Q: What does r²SCAN give for Eu3Si2S8 (space group R-3c, #167)?
A: The saturation magnetic polarisation J_s is 0.72 T and the spin polarisation P(E_F) is 100 %.